Simulation summary

FE-phase ZrO2 (Pca21) with [Y] = 12.5% of cation sites, compensating [V_O] = 3.12% of O sites and the dopants filling consecutive cation c-planes one by one, fully relaxed (zero stress), Zr28Y4O62 supercell, single ferroelectric domain, Voigt axes 1 ∥ long lattice vector and 3 ∥ P counted from fluorite
functional: PBEsol
remark: not checked against measurements; the polar phase is strongly distorted
piezoelectric charge constant d31: 6.6 pm/V
piezoelectric charge constant d32: -5.6 pm/V
piezoelectric charge constant d15: 3.7 pm/V
piezoelectric charge constant d24: 17.3 pm/V